At the optPBE-vdW level, a (0001)-oriented surface of Zn3Mg4 [#176] (11.5 Å film) (remark: doubtful: it includes the strain energy of another functional's geometry) shows a surface energy per unit area of 0.64 J m-2.
According to AM05, Te_P (next to 4 Al) in Al3In2P2As3 [#8] (1 in 6) (remark: doubtful: it includes the strain energy of another functional's geometry) has a substitutional energy of 1.04 eV.